r2SCAN+rVV10 run on gallium(II) sulfide (space group C2/m) finished: DOS effective mass of electrons mde = 0.36 m₀, smallest principal value of the conduction-band effective mass tensor = 0.29 m₀, electron effective mass in the heaviest direction = 0.48 m₀, vertical energy gap from the conduction band edge to the next band up = 0.67 eV, hole density-of-states effective mass = 0.99 m₀, minimum eigenvalue of the hole effective-mass tensor = 0.15 m₀
DFT (r2SCAN) run on TiPd3In2 (space group P-3m1) finished: calculated electronic band gap = 0.00 eV